{"formula": "tetragonal K2TiNbO6", "sg": "P4mm, no. 99", "case": "Bi_Ti defect, on 1 of 4 sublattice sites", "xc": "r2SCAN+rVV10", "density of states within about 0.4 eV of the Fermi energy [states/eV per atom]": 0.335, "spin polarization P close to the Fermi level [%]": -47.39, "total spin magnetic moment of the cell [μ_B]": 2.913, "largest atomic spin magnetic moment [μ_B]": 0.378}
{"formula": "orthorhombic Nb12MoAl3", "sg": "Pmmm, no. 47", "case": "Hg_Al defect (site 1 of 2), on 1 of 6 sublattice sites", "xc": "optB88-vdW", "density of states within about 0.4 eV of the Fermi energy [states/eV per atom]": 0.985}
{"formula": "hexagonal Pd2Ni12Ge7", "sg": "P-6, no. 174", "xc": "PBEsol", "density of states within about 0.4 eV of the Fermi energy [states/eV per atom]": 0.487}
{"formula": "tetragonal yttrium tetraboride (YB4)", "sg": "P4/mbm, no. 127", "case": "Ta_Y defect, on 1 of 8 sublattice sites", "xc": "r²SCAN", "density of states within about 0.4 eV of the Fermi energy [states/eV per atom]": 0.125}
{"formula": "LaYAuSi3", "sg": "Fmmm", "case": "Cu substituting for Au, 1 in 4", "xc": "HISS", "density of states within about 0.4 eV of the Fermi energy [states/eV per atom]": 0.264}
{"formula": "monoclinic NbW3S7Se", "sg": "Cm, no. 8", "xc": "HSE06+D3(BJ)", "density of states within about 0.4 eV of the Fermi energy [states/eV per atom]": 0.209}
{"formula": "2H-tantalum disulfide", "case": "O_S defect, on 1 of 16 sublattice sites", "xc": "M11-L", "remark": "doubtful: the cells may differ in a second way, such as a distortion that only some of them made, so their differences needn't come from the stated change", "density of states within about 0.4 eV of the Fermi energy [states/eV per atom]": 0.590}
{"formula": "tetragonal Cu3FeS4", "sg": "I-42m, no. 121", "case": "Ga_Fe defect, on 1 of 4 sublattice sites", "xc": "LDA", "density of states within about 0.4 eV of the Fermi energy [states/eV per atom]": 0.639, "spin polarization P close to the Fermi level [%]": 16.18, "total spin magnetic moment of the cell [μ_B]": 7.937, "largest atomic spin magnetic moment [μ_B]": 2.680}
{"formula": "tetragonal Ca2Zn4InGa3", "sg": "P-4m2, no. 115", "case": "Sn_In defect, on 1 of 4 sublattice sites", "xc": "HSE06", "density of states within about 0.4 eV of the Fermi energy [states/eV per atom]": 0.265}
{"formula": "tetragonal ordered RuGe0.5Sn0.5", "sg": "P4/mmm, no. 123", "case": "V_Ge^{×} defect, 32-site supercell", "xc": "PBEsol", "density of states within about 0.4 eV of the Fermi energy [states/eV per atom]": 0.408}
{"formula": "Ba3Au2Zn2P4", "sg": "P-3m1", "case": "Hg substituting for Zn, 1 in 8", "xc": "HSE06", "density of states within about 0.4 eV of the Fermi energy [states/eV per atom]": 0.097}
{"formula": "monoclinic NbSn2PtTe4Se4", "sg": "P2/m, no. 10", "xc": "SCAN", "density of states within about 0.4 eV of the Fermi energy [states/eV per atom]": 0.449}